According to GGA-PBEsol, HfSn2SiO8 in Pmmm (+1% biaxial strain in the (001) plane) has a mean electron mass of 0.27 electron masses.

According to r²SCAN, Ge4SSe2Te in #6 ((001) plane strained biaxially by +2%) has a mean electron mass of 0.25 electron masses.

According to r²SCAN, BO4Ta in #141 has a lowest optical phonon at the zone centre (negative if imaginary) of 162.1 cm⁻¹, a mean electronic relative permittivity of 4.782, a long-wavelength refractive index (mean over directions) of 2.187 and a birefringence (extraordinary less ordinary index) of 0.005.

According to r²SCAN, cesium scandium molybdenum oxide (CsScMo2O8) in #164 (+1% [1-100] uniaxial strain) has a mean electron mass of 1.16 electron masses.

At the LDA level, orthorhombic SiSe2 in Ibam (+1% biaxial strain in the (100) plane, other dimensions held) shows a mean electron mass of 0.56 electron masses.

According to GGA-PBE, Ga5AlN6 in R3 (+1.6% uniaxial strain along [0001], other dimensions held) has a calculated smallest direct gap of 1.918 eV.

According to GGA-PBE, D022 Ni3V in #139 (under 16 GPa) has a lattice constant a of 3.453 Å, a lattice constant c of 7.062 Å, a density of 8.953 g/cm³, a mean distance to the nearest neighbour of 2.442 Å, a shortest distance from Ni to its first shell of neighbours of 2.442 Å and a longest distance from Ni to its first shell of neighbours of 2.469 Å. When Ni3V (D022, I4/mmm) at ambient pressure is measured, a = 3.542, c = 7.173 Å.

According to GGA-PBE, calcium copper bismuth oxide (Ca2CuBiO4) in #123 has an energy of formation of -1.53 eV per atom.

According to PET-MAD-S 1.6 (machine-learned potential), CdHg2SeTe2 in #156 has a volume of 33.5 Å³ per atom.

At the PBE+D3(BJ) level, Hf3Nb2Se8Te2 in P3m1 shows a density of 7.582 g/cm³, a mean distance to the nearest neighbour of 2.665 Å, a lattice constant a of 3.626 Å, a lattice constant c of 30.94 Å and a mean distance from the Nb site to its 6 nearest neighbours of 2.630 Å.

According to GGA-PBE, Ge2S3Sn in #139 has a lowest optical phonon at the zone centre (negative if imaginary) of -119.7 cm⁻¹.

At the AM05 level, Ruddlesden–Popper O7Sr3Ti2 ((001) plane strained biaxially by +2%) shows a hole mass (harmonic mean over directions) of 1.422 m_e, an energy relative to the unstrained cell of 8.528 meV/atom and a mean in-plane stress, positive in tension of 5.354 GPa.